Computed values

## Ba6CoIn2Ta3O18 in R-3m
r2SCAN+rVV10 results
crystallographic density Dx: 7.57 g/cm3
energy above the lowest-energy combination of other phases: 24 meV atom⁻¹
cohesive energy (E_coh): 6.31 eV per atom

## K2TlP7 in Cc, No. 9, (010) surface plane
r2SCAN+rVV10 results
surface formation energy: 0.3 J/m^2

## La2AlI3 in P-3m1
r2SCAN, from the optical spectrum results
Drude plasma frequency: 1.41 eV

## Li2SrTiSe4 in I-42m, No. 121
r2SCAN results
crystallographic density Dx: 3.90 g/cm3
energy above the lowest-energy combination of other phases: 46 meV atom⁻¹
cohesive energy (E_coh): 4.04 eV per atom